| compound | symmetry | functional | real relative permittivity (n² − k²) at 633 nm | ε_2 at 633 nm |
|---|---|---|---|---|
| Y5TaN6 | No. 12 | r2SCAN | -0.08 | 1.1 |
| Y3BiP2 | P-3m1 | r2SCAN+rVV10 | 8.0 | 13 |
| Ag5Zn | No. 167 | r2SCAN | -22 | 4.8 |
| Sm2CoGa8 | No. 123 | r2SCAN | -5.6 | 31 |
| Ca5YAg6 | No. 65 | r2SCAN | -5.6 | 10 |
| Y6RuPd5 | No. 65 | r2SCAN | -4.4 | 11 |
| CaRh4Bi12 | No. 204 | r2SCAN+rVV10 | -0.92 | 32 |
| Fe7Ir | No. 123 | r2SCAN | -2.2 | 21 |
| AgZnGa4 | No. 13 | r2SCAN | -29 | 31 |
| Zr6Bi2Sb | No. 189 | r2SCAN | -5.4 | 21 |
| Yb2Au | No. 62 | r2SCAN | -4.4 | 18 |
| HfTaRu2 | No. 123 | r2SCAN | 13 | 14 |
| Sr4Ge2Bi5 | No. 10 | r2SCAN+rVV10 | -6.1 | 14 |
| MnFe3 | No. 225 | r2SCAN | 0.79 | 13 |
| Co4Au2Si7 | No. 12 | r2SCAN | 4.8 | 18 |
| PdHg4 | No. 229 | r2SCAN | -13 | 11 |